Computed values

[HSE06, with r²SCAN's spin-orbit correction] Cu2Se in P21/c, wavelength: 980, thickness: 1500, diameter: 20, bias: 2, gap: HSE06, bands: hse06: theoretical band gap in the photodiode = 0.72 eV
[HSE06, with r²SCAN's spin-orbit correction] orthorhombic CsPbCl3 in Pnma, wavelength: 430, thickness: 500, diameter: 20, bias: 1.2, gap: HSE06, bands: semilocal: theoretical band gap in the photodiode = 1.97 eV